{"formula": "tetragonal HgCdTe₂(001) [zincblende (100)] on tetragonal CdZnTe₂(001) [zincblende (100)], lattice match 2", "xc": "HSE", "remark": "not checked against measurements", "VBO (film − the substrate) [eV]": 0.14, "CBO (film − the substrate) [eV]": -0.94}
{"formula": "RhO₂ contact on ZnSe(110)", "xc": "r²SCAN", "energy per unit interface area [J/m2]": -0.50}
{"formula": "rhombohedral MoS₂(0001) on hexagonal AlN(0001)A", "xc": "r2SCAN+rVV10 with HSE06 band edges", "VBO (film − the substrate) [eV]": 0.74, "CBO (film − the substrate) [eV]": -3.49}
{"formula": "interfacial phosphorus impurity on silicon lattice sites, Sc₃Si₅(112̄0) on Si(001)", "case": "1.12×10¹⁴ per cm²", "xc": "HSE", "remark": "an idealized interface; the same calculation in r2SCAN failed its lab check", "electron Schottky barrier height [eV]": 0.23, "p-type Schottky barrier height [eV]": 0.92}
{"formula": "a-SiO₂/Si gate stack", "xc": "r²SCAN", "remark": "a learned potential made the glass; this method failed its lab check", "dielectric film density [g/cm3]": 2.308, "electronic contribution to the insulator's dielectric constant": 2.179}
{"formula": "bcc Cr(110)/hexagonal BaAgSb(112̄0) contact", "xc": "r2SCAN+rVV10 with HSE06 band edges", "remark": "this method failed a lab check: a barrier's change between two metals on one substrate", "Schottky barrier height for electrons [eV]": 0.21, "Schottky barrier height for holes [eV]": 0.15}
{"formula": "La₂Sn₅ contact on Ge(110)", "xc": "r²SCAN", "energy per unit interface area [J/m2]": 0.17}
{"formula": "tetragonal InGaP₂(001) [zincblende (100)] on cubic SrN₂O₆(100)", "xc": "r2SCAN+rVV10 with HSE06 band edges", "VBO (film − the substrate) [eV]": 4.58, "CBO (film − the substrate) [eV]": 0.58}
{"formula": "CrSi contact on Si(111), with Be segregation", "xc": "r²SCAN", "energy per unit interface area [J/m2]": 0.92}
{"formula": "crystalline AlNb on amorphous Al2O3 with 4.5 O/nm² between them", "xc": "r²SCAN", "remark": "a learned potential made the glass", "vacuum work function of the electrode cleaved from the insulator [eV]": 4.459, "rigid work of separation [J/m2]": 2.094}
{"formula": "rhombohedral KHoS₂(101̄4) on orthorhombic BaTiO₃(010)", "xc": "r2SCAN+rVV10 with HSE06 band edges", "remark": "4f levels left out", "VBO (film − the substrate) [eV]": 2.12, "CBO (film − the substrate) [eV]": 1.79}
{"formula": "TiN(001) on a ZrO₂(1̄11) (baddeleyite type) substrate", "xc": "r2SCAN+rVV10", "remark": "this method failed a lab check: a work of adhesion's change between two substrates", "separation work [J/m2]": 1.52, "interfacial work of adhesion (bounded above by 2γ of the metal) [J/m2]": 1.52, "contact angle [deg]": 98}
{"formula": "rhombohedral IrF₃(101̄4) on cubic Ge(110)", "xc": "r2SCAN+rVV10 with HSE06 band edges", "VBO (film − the substrate) [eV]": -0.83, "CBO (film − the substrate) [eV]": 1.73}
{"formula": "film of Pd₃Ta on a-Al₂O₃", "xc": "r2SCAN with HSE06 band edges", "remark": "a learned potential made the glass; doubtful", "Schottky barrier height for holes [eV]": 3.839}
{"formula": "cubic AlAs(111)A on InSe(0001) (P6̄m2)", "xc": "r2SCAN+rVV10 with HSE06 band edges", "VBO (film − the substrate) [eV]": 0.95, "CBO (film − the substrate) [eV]": 1.82}
{"formula": "Ir(111) on an Al₂O₃(0001) (corundum type) substrate", "xc": "r2SCAN+rVV10", "separation between the metal and substrate slabs [Å]": 2.35}
{"formula": "trigonal HfTe₂(0001)/triclinic Fe₃Al₂Si₃(001) contact", "xc": "r2SCAN+rVV10 with HSE06 band edges", "remark": "this method failed a lab check: a barrier's change between two metals on one substrate", "Schottky barrier height for electrons [eV]": 0.86, "Schottky barrier height for holes [eV]": 0.14}
{"formula": "tetragonal InGaP₂(112) [zincblende (110)] on tetragonal AlGaAs₂(100) [zincblende (110)], lattice match 3", "xc": "r2SCAN+rVV10 with dielectric-dependent hybrid r2SCAN band edges", "remark": "not checked against measurements", "VBO (film − the substrate) [eV]": -0.09, "CBO (film − the substrate) [eV]": -0.05}
{"formula": "monoclinic XeF₄(102̄) on tetragonal Ba₂CaWO₆(112)", "xc": "r2SCAN+rVV10 with HSE06 band edges", "VBO (film − the substrate) [eV]": -0.45, "CBO (film − the substrate) [eV]": -0.04}
{"formula": "film of W₃Co on a-HfSiO₄", "xc": "r2SCAN with HSE06 band edges", "remark": "a learned potential made the glass; doubtful", "Schottky barrier height for holes [eV]": 4.547}
{"formula": "tetragonal SrGa₄(112) on top of orthorhombic BaTiO₃(100)", "xc": "r2SCAN+rVV10", "remark": "this method failed a lab check: work of separation", "ideal work of separation (W_sep) [J/m2]": 1.09}
{"formula": "cubic CaTe(100) on top of monoclinic ScNbO₄(010)", "xc": "r2SCAN+rVV10", "ideal work of separation (W_sep) [J/m2]": 0.48, "shortest interfacial contact distance [Å]": 2.46, "interface dipole (ID) [eV]": 0.38}
{"formula": "cubic TiCoSb(100) on top of tetragonal Cu₂ZnGeSe₄(001)", "xc": "r2SCAN+rVV10", "ideal work of separation (W_sep) [J/m2]": 2.36, "shortest interfacial contact distance [Å]": 2.33, "interface dipole (ID) [eV]": -0.84}
{"formula": "β-Al₁.₅Ga₀.₅O₃–β-Al₀.₅Ga₁.₅O₃ heterointerface (substrate: β-Al₁.₅Ga₀.₅O₃(2̄01))", "xc": "a dielectric-dependent hybrid+SOC", "remark": "this method failed a lab check: barrier for holes", "VBO (first layer − the second layer) [eV]": -0.337}
{"formula": "Sc(0001) on a spinel-type MgAl₂O₄(001) substrate", "xc": "r2SCAN+rVV10", "remark": "this method failed its lab check", "separation work [J/m2]": 1.41, "interfacial work of adhesion (bounded above by 2γ of the metal) [J/m2]": 1.41, "contact angle [deg]": 93}
{"formula": "film of crystalline NbAlN₂ on a-HfO₂, interfacial oxygen 7 nm⁻²", "xc": "r2SCAN with HSE06 band edges", "remark": "a learned potential made the glass; doubtful", "Schottky barrier height for holes [eV]": 3.411}
{"formula": "Fm-3m CoSi2(111) on R-3m MgCN2(01-12)", "xc": "r2SCAN+rVV10", "remark": "this method failed a lab check: work of separation", "ideal work of separation (W_sep) [J/m2]": 0.60}
{"formula": "Im-3m Nb(110) on Fm-3m RbBr(100)", "xc": "r2SCAN+rVV10", "remark": "this method failed a lab check: work of separation", "ideal work of separation (W_sep) [J/m2]": 0.46}
{"formula": "NiSi(100)/Si(111) interface with Y substituted for Ni", "case": "1.3×10¹⁴ per cm²", "xc": "r²SCAN", "remark": "another sort of site lies lower; the contact is strongly strained; a lone dopant may differ; an idealized interface; this method failed its lab check", "relative energy (Si site in bulk-like NiSi vs. main interface site) [eV]": 0.95}
{"formula": "Au3Cu on c-BN(001)", "xc": "r²SCAN", "energy per unit interface area [J/m2]": 4.86}
{"formula": "cubic YPd₃(100) on top of orthorhombic Mg₂SiO₄(101)", "xc": "r2SCAN+rVV10", "shortest interfacial contact distance [Å]": 2.30, "interface dipole (ID) [eV]": 1.91}
{"formula": "In₀.₃₇₅Ga₀.₆₂₅As₀.₇₅P₀.₂₅–InP heterointerface (substrate: In₀.₂₅Ga₀.₇₅As(001))", "xc": "HSE06+SOC", "CBO (second layer − the first layer) [eV]": 0.088, "VBO (first layer − the second layer) [eV]": 0.293, "calculated energy gap of the first layer [eV]": 1.031, "calculated energy gap of the second layer [eV]": 1.413}